ordered ZnGe1.5Sn1.5O4 (P4mm) was studied in HSE06@PBE, where its theoretical band gap equals 1.6 eV.